* rocksalt-structured MgO/ZnO superlattice with (001) interfaces, 1/1 cation monolayers per period, no external stress, P4/mmm phase, a ≤ b in pseudocubic notation: GGA-PBEsol (remark: the same calculation in PBEsol on the r2SCAN+rVV10 structure missed its lab check) optical dielectric constant ε_opt (E ∥ a) 4.27, clamped-ion permittivity along the b axis 4.27, high-frequency dielectric constant along c 4.28
* the gas-phase oxidative addition WCp2 + HF → WHCp2F: ωB97X-D3(BJ) distance in the product between the formerly bonded F and H atoms 2.40 Å, residual F···H Mayer bond order in the product after cleavage of that bond 0.00, W-F distance in the product (new bond) 2.01 Å, BO_Mayer(W–F) of the new bond in the product 0.79, W-H distance in the product (new bond) 1.69 Å, BO_Mayer(W–H) of the new bond in the product 0.87
* sinoite (disilicon dinitride oxide), Sb on the Si site (Sb_Si), μ_tot(q = -1) = 0 μB, μ_tot(q = -2) = 1 μB: DD-r2SCAN (remark: one charge is never the lowest (negative U); the same atoms are lower as another defect) (-1/-2) CTL above the VBM 6.80 eV, (-1/-2) CTL below the CBM 1.25 eV
* silicon vacancy close to the Si(001)/Al2O3 interface, 3.0 Å into the Si from interface 2, the lower (001) face of Si against Al2O3, at a site bonded to 4 Si: HSE06 hybrid DFT (remark: one site in one model; a broken-symmetry spin state; this method missed its lab check) 0/-1 CTL with respect to the VBM of Si 0.69 eV, (0/-1) charge transition level below the CBM of Si 0.44 eV, E(0/-1) − EV, with EV of amorphous Al2O3 4.10 eV, EC − Et (0/-1, a-Al2O3) 1.33 eV
* metathesis reaction SiCl3CH2CH3 + Zn(C2H5)2 → SiCl2(CH2CH3)2 + Zn(C2H5)Cl in the gas phase: PBE0-D3(BJ)//ωB97X-D3(BJ) (remark: not checked against measurements) enthalpy change of the reaction at 298 K -86.7 kJ/mol
* Al2O3 on cation-terminated In0.5Ga0.5As(001), In atom (bonded to 2 O at 2.14 to 2.21 Å and 2 As at 2.57 to 2.61 Å; 3.1 Å from the defect's centre; 0.6 Å into the In0.5Ga0.5As from the interface) at an O vacancy (charge 0; at the interface) in a stack: PBEsol ΔSCF on HSE06 geometries (remark: atoms' shifts narrowly missed their lab check; one small model of the interface; the alloy is an ordered stand-in; includes a wider rearrangement of the stack; its carriers may lie in a trap of the stack's own; atoms move off their sites) change in the same atom's In 3d binding energy on introducing the defect 0.23 eV, ΔEB^initial(In 3d) vs. the same atom without the defect 0.26 eV, In 3d chemical shift due to final-state effects, relative to the same atom in the defect-free system -0.03 eV
* (101) surface of α-cristobalite SiO2 with 4.9 Q³ silanols/nm², band of the antisymmetric Si-C stretch of CH3 bonded to Si (mixed with the rock of CH3 bonded to Si; one mode per cell) at the reacting site before the step O-SiMe3* + ZnEt2 → O-ZnEt* + SiMe3Et (earlier: SiMe3(NMe2) binds at O-H and loses NMe2 as HNMe2), computational cell 1.6 nm² in area: GGA-PBEsol average length of the stretching bonds 1.865 Å
* Ru on Si sites at the (211) twin boundary in C11b MoSi2, solute on the roomiest Si site, 0.85 nm² of boundary per solute atom: r2SCAN meta-GGA (remark: not checked against measurements; may not be fully relaxed) segregation energy relative to a substitutional site in bulk MoSi2 (negative = favorable segregation) -2.59 eV